| Compound | Space group | System | Method | Remark | Result |
|---|---|---|---|---|---|
| TiZr2CN2 | No. 156 | - | TM | - | DOS within ~0.4 eV of EF 0.330 states/eV per atom |
| Ag-Cu compound Ag2Cu3 | No. 166 | (10-11) facet, 7.0 Å film | PET-OMat-S (machine-learned potential) | - | surface formation energy 1.0 J m⁻² |
| BaNiZnGe2 | F222 | - | PBEsol+DMFT | - | largest screened d-shell local moment in the paramagnetic phase 0.090 Bohr magnetons; largest instantaneous d-shell magnetic moment 0.972 Bohr magnetons; quasiparticle mass enhancement factor m*/mb 1.197 |
| Sr2CrN3 | P-1 | Ba substituting for Sr (site 1 of 2), 1 in 12 | optPBE-vdW | doubtful | calculated largest Eg near the Fermi energy 0.838 eV |